Simulation summary

[Au(SO4)2(H2O)2]- in aqueous media, square planar, singlet, ligand bound by 2 sulfuryl O; ligand, in any protonation state: sulfate by B3LYP-D4/C-PCM with 12 explicit outer waters -> mean interatomic distance from Au to the ligand's sulfuryl O 2.000 Å, average Au–OH₂ bond length 2.016 Å, number of H-bonds donated by the solute to the outer waters 2, no. of H-bonds accepted from outer H₂O 7